Crystal	Symmetry	System	Functional	Result
Sr₂AgF₇	P1̄, No. 2	-	r2SCAN meta-GGA	density 4.82 g/cm³; energy above competing phases 13 meV/atom; cohesive energy 4.28 eV/atom
VMo₂Cr	P4/nmm, No. 129	-	r2SCAN meta-GGA	energy of formation 0.0 eV/atom
GeTcO₄	I4₁md, No. 109	-	HSE06 hybrid DFT	volume 10 Å³/atom
Co₆PdPt	Fm3̄m, No. 225	double counting: fixed, bands: pbesol, kelvin: 600	PBEsol+DMFT at 600 K with a fixed double counting, paramagnetic	paramagnet's gap by DMFT 0.0 eV; mass enhancement by DMFT 2.90; electronic heat capacity coefficient γ by DMFT, per formula unit 162.8 mJ/(mol K²); paramagnet's largest lasting local moment along one axis by DMFT 1.10 μB; largest instantaneous local moment along one axis by DMFT 1.74 μB
K₂LiSb₃O₉	P3̄, No. 147	-	r2SCAN meta-GGA	theoretical band gap 3.0 eV
NaGdCr₄S₈	Pmn2₁, No. 31	-	HSE06 hybrid DFT	theoretical least direct gap 1.43 eV
NbVMn₆	P4/mmm, No. 123	-	r2SCAN meta-GGA	shear modulus 63 GPa; Young's modulus 153 GPa
K₂CoO₃	Cmce, No. 64	-	r2SCAN meta-GGA	energy of formation -1.5 eV/atom